According to MACE-MPA-0 (machine-learned potential), GeSn₂SiO₈ (No. 12) has a shear modulus (Hill average) of 115.2 GPa, a Young's modulus (Hill average) of 291.3 GPa, a Poisson's ratio (Hill average) of 0.264, a longitudinal speed of sound in a polycrystal of 7.705 km/s, a transverse speed of sound in a polycrystal of 4.360 km/s and an elastic Debye temperature of 656.3 K.